We ran HSE06 on the oxygen vacancy near the interface between amorphous Al₂O₃ and ZnO(112̄0) (layer: amorphous Al₂O₃, distance from interface 1: 1.7 Å, bonded atoms: 3 Al) (remark: one site in one model; one charge is only metastable; a nearby site is lower; a lower state of another sort isn't counted; a lower structure may be missing; this method missed its lab check; includes rebonding) and found that its vertical CTL from q = +1 to q = +2 with respect to the ZnO VBM is 0.72 eV, its lattice relaxation energy following the vertical +1 → +2 transition is 2.93 eV and its configuration coordinate displacement ΔQ for the +2/+1 transition is 13.6 amu^½ Å.